Calculated properties

crystal	symmetry	method	result
HfTi2Cr3Ge3	Amm2, No. 38	DFT (PBEsol)	largest atomic moment 1.29 μB; magnetisation 0.32 T; size of the spin polarisation at Fermi level 64 %; lead of parallel spins over the best other order 29 meV per magnetic atom
MnTiO(PO4)	C2/c, No. 15	r2SCAN+U	largest altermagnetic splitting 0.04 eV; mean altermagnetic splitting 0.012 eV; lead of the best altermagnetic order over the best other 1.5 meV per magnetic atom